Task: estimate the r²SCAN+SOC result for the point defect Ge$_{Si}$ (site 2 of 2) in TiW$_{2}$Si$_{2}$C$_{5}$ (R3m, rhombohedral) (1 in every 8 substituted).
Answer: substitution energy 1.23 eV

Task: estimate the LAK result for InScN$_{2}$(010) (Pmc2$_{1}$, orthorhombic) (18.3 Å thick film) (remark: doubtful: it includes the strain energy of another functional's geometry).
Answer: surface energy 1.46 J/m²

Q: What does HISS+SOC give for the (001) face of Rb$_{2}$SbF$_{5}$ (rubidium pentafluoroantimonate(III)) (Cmcm, orthorhombic) (6.8 Å thick film)?
A: The theoretical smallest direct gap is 5.992 eV.

Q: What does LDA give for Ga$_{5}$CoIr$_{6}$ (Immm, orthorhombic)?
A: The net moment is 0.19 μB per atom.